Computed values

Calculations on a C–Zn defect pair (C_Al–Zn_Al) in alpha-Al2O3 (charge +2, spin 1, about C1 symmetry, nucleus: O with 4 Al at 1.88 to 2.05 Å, 4.48 Å from the atom with the most spin) with PBEsol on HSE06 geometries yield an isotropic ¹⁷O hyperfine constant A_iso of -8.71 MHz, an A_dip(¹⁷O) (A∥ = A_iso + 2A_dip) of -16.3 MHz and a spin density integrated over the atom's Voronoi cell of 0.202 electrons.
Calculations on a B–Mg defect pair (B_Si–Mg_Si) in β-Si3N4 (q = 0, S = 1/2, approximately C1 symmetry) with DD-PBE0 on HSE06 geometries yield a total spin population on the B atoms of 0.00 electrons, a total spin population on the Mg atoms of 0.00 electrons, a total spin population on the N atoms of 0.95 electrons and a total spin population on the Si atoms of 0.05 electrons.
With HSE06 on r²SCAN geometries, we obtain for a Zn atom (bonded to 4 O at 1.91 to 2.03 Å) in amorphous In-Zn-O with In:Zn = 1:2 (defect-free quenched configuration #5) (remark: such values missed their lab check; a learned potential made the glass) a ⁶⁷Zn quadrupolar coupling constant C_Q of -19.4 MHz.
Calculations on the surface reaction CH3CHCH2* → CH2CHCH2* + H* over PtSi(011), Si-terminated, axes b < a < c, with a preadsorbed Si density of 15.8 per nm² (A = 1.58 nm²) with r²SCAN+rVV10//rev-vdW-DF2 (remark: the same calculation in rev-vdW-DF2 missed its lab check on clean surfaces' barriers; the surface itself rearranges; the layer rearranges into a lower form than its reference; an adsorbed state may be short-lived; the barrier may be too high, as the path starts above the reactants' lowest state; the search may have missed a lower arrangement of the layer) yield an Ea,rev (from separately adsorbed products) of 1.91 eV.